DFT results

With PBEsol, we obtain for AgMnO2 in P2/c a mean distance from the Ag site to its 6 nearest neighbours of 2.703 Å.
Calculations on Ag2GaRh in P4/mmm with WC yield a density of states within about 0.2 eV of the Fermi level of 0.237 states/eV per atom and a mean Fermi velocity of 6.351 10⁵ m/s.